First-principles data

Q: What does HSE06-D3(BJ) give for the band of the symmetric Si-Cl stretch of Cl bonded to Si (one mode per cell) at the reacting site after the step O-SiMe3* + SiCl4 → O-SiCl3* + SiMe3Cl (earlier: SiMe3(NMe2) binds at O-H and loses NMe2 as HNMe2) on SiO2(101) (α-cristobalite, 4.9 single silanols/nm²) (1.6 nm² per periodic cell) (remark: the product may have lower forms)?
A: The mean length of the stretching bonds is 2.022 Å.